Computed values

Calculations on monoclinic Al<sub>2</sub>SSe<sub>2</sub> [Cc, #9] with DFT-HSE06 yield a mean electron effective mass of 0.26 electron masses.
Calculations on SiCl4 [I-43m] (at 1.5 GPa) with HSE06+D3 yield a calculated smallest direct gap of 7.453 eV, a hole mass (harmonic mean over directions) of 1.651 m_e and a median energy of the optical transitions of 11.96 eV.
Calculations on monoclinic ordered Sn<sub>0.5</sub>Ge<sub>0.5</sub>Se [C2, #5] with DFT-PBEsol yield a volume of 24.1 Å³ per atom.
With DFT-HSE06, we obtain for tetragonal Cs<sub>5</sub>AuO<sub>2</sub>S [P4/mmm, #123] a calculated band gap of 2.31 eV.
With GW (G0W0@r²SCAN), we obtain for cubic ordered Ba<sub>0.25</sub>Sr<sub>0.75</sub>O [Pm-3m, #221] a calculated band gap of 4.21 eV.
Calculations on tetragonal Ba<sub>2</sub>RuCdN [P4/mmm, #123] with DFT (LDA) (remark: doubtful: it includes the strain energy of another functional's geometry) yield a formation energy of -0.41 eV per atom.
With DFT-HSE06, we obtain for cubic MgScIr<sub>4</sub> [F-43m, #216] (+0.5% uniaxial strain along [111]) a calculated band gap of 0.00 eV.
With LDA (VWN), we obtain for cubic Cr<sub>2</sub>AgS<sub>4</sub> [Fd-3m, #227] (spins up-up-down-down) a largest spin moment on one atom of 2.361 μB and an energy relative to the parallel start of 89.74 meV per Cr atom.
Calculations on CO2 [P42/mnm] with HSE06+D3 yield a lattice constant c of 4.818 Å, a density of 1.613 g/cm³, a mean distance to the nearest neighbour of 1.162 Å, a shortest distance from C to its first shell of neighbours of 1.162 Å and a longest distance from C to its first shell of neighbours of 1.162 Å. Measurements on CO2 (dry ice, Pa-3) find a density of 1560 kg/m³.
With rVV10, we obtain for monoclinic ZrICl [C2/m, #12] a volume of 27.4 Å³ per atom.
Calculations on monoclinic MoTlOCl<sub>4</sub> [C2, #5] (+2% uniaxial strain along [001]) with DFT-HSE06 yield a largest spin moment on one atom of 0.862 μB.
With HISS, we obtain for tetragonal Sr<sub>2</sub>PtZn<sub>3</sub>Ga<sub>4</sub> [P-4m2, #115] a density of states within about 0.2 eV of the Fermi level of 0.344 states/eV per atom.